Relaxed structures from a DFT study of Zr at the Σ3 (112)[1-10] symmetric tilt grain boundary in fcc Rh

They can include metastable forms and reference structures, such as a clean host or a free molecule. Learned potentials proposed many of the starting structures, and made any amorphous part.

A slab (Rh127Zr), relaxed in r2SCAN with the first 24 atoms held:
128
Lattice="5.3749 6.5829 0 -5.3749 6.5829 0 0 0 36.99" pbc="T T F"
Rh -4.706 7.118 16.522
Rh -2.018 7.118 16.522
Rh 0.669 7.118 16.522
Rh 3.356 7.118 16.522
Rh -0.675 2.756 17.149
Rh 2.013 2.756 17.149
Rh -0.675 9.339 17.149
Rh 2.013 9.339 17.149
Rh -2.019 4.884 17.958
Rh 0.669 4.884 17.958
Rh 3.357 4.884 17.958
Rh 0.669 11.467 17.958
Rh 0.669 1.593 19.028
Rh -2.018 8.175 19.028
Rh 0.669 8.175 19.028
Rh 3.356 8.175 19.028
Rh -3.362 6.047 19.837
Rh -0.675 6.047 19.837
Rh 2.013 6.048 19.837
Rh 4.7 6.047 19.837
Rh -2.019 3.826 20.464
Rh 0.669 3.826 20.464
Rh -2.018 10.409 20.464
Rh 0.669 10.409 20.464
Rh -3.363 5.001 6.496
Rh -0.675 5.001 6.496
Rh 2.012 5.001 6.496
Rh -0.676 11.584 6.496
Rh -4.708 7.143 7.215
Rh -2.021 7.143 7.215
Rh 0.667 7.143 7.215
Rh 3.354 7.143 7.215
Rh -0.676 2.734 7.86
Rh 2.011 2.734 7.86
Rh -0.676 9.317 7.86
Rh 2.011 9.317 7.86
Rh -2.019 4.938 8.713
Rh 0.668 4.939 8.713
Rh 3.355 4.938 8.713
Rh 0.668 11.521 8.713
Rh -3.364 7.161 9.508
Rh -0.676 7.161 9.508
Rh 2.011 7.162 9.508
Rh 4.699 7.162 9.508
Rh -2.019 2.76 10.22
Rh 0.669 2.76 10.22
Rh -2.019 9.343 10.22
Rh 0.669 9.343 10.22
Rh -3.362 4.941 11.011
Rh -0.675 4.941 11.011
Rh 2.013 4.941 11.011
Rh -0.675 11.524 11.011
Rh -4.706 7.133 11.807
Rh -2.019 7.133 11.807
Rh 0.669 7.133 11.807
Rh 3.356 7.133 11.807
Rh -0.675 2.756 12.543
Rh 2.013 2.756 12.543
Rh -0.675 9.339 12.543
Rh 2.013 9.339 12.543
Rh -2.019 4.952 13.348
Rh 0.669 4.952 13.348
Rh 3.356 4.952 13.348
Rh 0.669 11.535 13.348
Rh -3.362 7.139 14.148
Rh -0.675 7.139 14.148
Rh 2.013 7.139 14.148
Rh 4.7 7.139 14.148
Rh -2.019 2.741 14.849
Rh 0.669 2.741 14.848
Rh -2.019 9.324 14.848
Rh 0.669 9.324 14.848
Rh -3.362 4.95 15.678
Rh -0.675 4.95 15.678
Rh 2.013 4.95 15.678
Rh -0.675 11.533 15.678
Rh -0.675 1.658 21.309
Rh -3.362 8.242 21.308
Rh -0.676 8.242 21.309
Rh 2.012 8.241 21.309
Rh -4.708 6.033 22.132
Rh -2.019 6.035 22.133
Rh 0.671 6.032 22.132
Rh 3.356 6.03 22.134
Rh -0.675 3.848 22.836
Rh 2.015 3.846 22.838
Rh -0.678 10.429 22.838
Rh 2.013 10.43 22.836
Rh 0.672 1.656 23.64
Rh -2.019 8.247 23.648
Rh 0.665 8.239 23.64
Rh 3.356 8.241 23.644
Rh 2.014 6.043 24.443
Rh 4.699 6.044 24.443
Rh -3.363 6.052 24.434
Rh -0.674 6.052 24.434
Rh -2.019 3.844 25.174
Rh 0.66 3.842 25.151
Rh -2.019 10.431 25.197
Rh 0.677 10.425 25.151
Rh -0.669 1.651 25.978
Rh -3.356 8.24 25.982
Rh -0.682 8.239 25.982
Rh 2.007 8.234 25.978
Rh -2.019 6.026 26.743
Rh 3.356 6.04 26.779
Rh -4.703 6.05 26.757
Rh 0.666 6.051 26.757
Rh -0.671 3.868 27.46
Rh 2.023 3.868 27.536
Rh -0.689 10.451 27.536
Rh 2.005 10.452 27.461
Rh 0.694 1.673 28.282
Rh -2.02 8.235 28.303
Rh 3.355 8.24 28.273
Rh 0.642 8.257 28.281
Rh -3.36 6.008 29.092
Rh -0.679 6.007 29.091
Rh 2.008 6.062 29.094
Rh 4.703 6.063 29.094
Rh 0.616 3.826 29.793
Rh -2.021 3.859 29.787
Rh 0.717 10.41 29.793
Zr -2.021 10.441 30.021
Rh -0.702 1.698 30.513
Rh -3.405 8.239 30.542
Rh -0.635 8.239 30.542
Rh 2.037 8.281 30.512

A slab (Rh127Zr), relaxed in r2SCAN with the first 24 atoms held:
128
Lattice="5.3749 6.5829 0 -5.3749 6.5829 0 0 0 36.99" pbc="T T F"
Rh -4.706 7.118 16.522
Rh -2.018 7.118 16.522
Rh 0.669 7.118 16.522
Rh 3.356 7.118 16.522
Rh -0.675 2.756 17.149
Rh 2.013 2.756 17.149
Rh -0.675 9.339 17.149
Rh 2.013 9.339 17.149
Rh -2.019 4.884 17.958
Rh 0.669 4.884 17.958
Rh 3.357 4.884 17.958
Rh 0.669 11.467 17.958
Rh 0.669 1.593 19.028
Rh -2.018 8.175 19.028
Rh 0.669 8.175 19.028
Rh 3.356 8.175 19.028
Rh -3.362 6.047 19.837
Rh -0.675 6.047 19.837
Rh 2.013 6.048 19.837
Rh 4.7 6.047 19.837
Rh -2.019 3.826 20.464
Rh 0.669 3.826 20.464
Rh -2.018 10.409 20.464
Rh 0.669 10.409 20.464
Rh -3.363 5.001 6.495
Rh -0.676 5.001 6.495
Rh 2.012 5.001 6.495
Rh -0.676 11.584 6.495
Rh -4.708 7.143 7.214
Rh -2.021 7.144 7.214
Rh 0.667 7.143 7.214
Rh 3.354 7.143 7.214
Rh -0.676 2.734 7.859
Rh 2.011 2.734 7.859
Rh -0.676 9.317 7.859
Rh 2.011 9.317 7.859
Rh -2.019 4.939 8.712
Rh 0.668 4.939 8.713
Rh 3.355 4.939 8.712
Rh 0.668 11.522 8.713
Rh -3.364 7.162 9.508
Rh -0.676 7.162 9.508
Rh 2.011 7.162 9.508
Rh 4.699 7.162 9.508
Rh -2.019 2.76 10.219
Rh 0.669 2.76 10.219
Rh -2.019 9.343 10.219
Rh 0.669 9.343 10.219
Rh -3.362 4.941 11.011
Rh -0.675 4.941 11.011
Rh 2.013 4.941 11.011
Rh -0.675 11.524 11.011
Rh -4.706 7.134 11.807
Rh -2.019 7.134 11.807
Rh 0.669 7.134 11.807
Rh 3.356 7.134 11.807
Rh -0.675 2.757 12.542
Rh 2.013 2.757 12.542
Rh -0.675 9.339 12.542
Rh 2.013 9.34 12.542
Rh -2.019 4.953 13.347
Rh 0.669 4.953 13.348
Rh 3.356 4.952 13.347
Rh 0.668 11.535 13.348
Rh -3.363 7.14 14.148
Rh -0.675 7.14 14.148
Rh 2.013 7.14 14.148
Rh 4.7 7.14 14.148
Rh -2.018 2.742 14.848
Rh 0.669 2.742 14.849
Rh -2.019 9.325 14.848
Rh 0.669 9.325 14.849
Rh -3.362 4.951 15.678
Rh -0.675 4.951 15.678
Rh 2.013 4.951 15.678
Rh -0.675 11.534 15.678
Rh -0.674 1.658 21.308
Rh -3.361 8.243 21.305
Rh -0.676 8.243 21.305
Rh 2.012 8.241 21.308
Rh -4.705 6.03 22.137
Rh -2.019 6.038 22.139
Rh 0.667 6.03 22.137
Rh 3.356 6.034 22.143
Rh 2.013 3.847 22.842
Rh -0.676 3.851 22.837
Rh -0.675 10.43 22.842
Rh 2.013 10.434 22.838
Rh 0.657 1.663 23.616
Rh -2.019 8.246 23.644
Rh 0.68 8.246 23.616
Rh 3.356 8.242 23.642
Rh -3.359 6.048 24.444
Rh -0.678 6.048 24.444
Rh 2.008 6.047 24.451
Rh 4.704 6.046 24.452
Rh -2.018 3.816 25.166
Rh 0.67 3.847 25.186
Rh -2.018 10.413 25.199
Rh 0.668 10.429 25.186
Rh -0.677 1.648 25.983
Rh -3.375 8.236 25.962
Rh -0.662 8.236 25.962
Rh 2.014 8.231 25.983
Rh -2.019 6.033 26.777
Rh -4.676 6.083 26.769
Rh 0.639 6.083 26.769
Rh 3.356 6.053 26.773
Rh -0.676 3.867 27.481
Rh 2.004 3.887 27.494
Rh 2.012 10.45 27.481
Rh -0.668 10.47 27.494
Rh 0.651 1.643 28.302
Rh 0.686 8.227 28.303
Rh 3.356 8.227 28.291
Zr -2.019 8.254 28.377
Rh 2.002 6.021 29.125
Rh 4.707 6.022 29.123
Rh -3.393 5.977 29.156
Rh -0.647 5.977 29.156
Rh -2.019 3.839 29.769
Rh 0.698 3.801 29.809
Rh 0.636 10.385 29.809
Rh -2.02 10.469 29.864
Rh -0.702 1.69 30.52
Rh 2.039 8.275 30.519
Rh -3.404 8.263 30.587
Rh -0.634 8.264 30.587
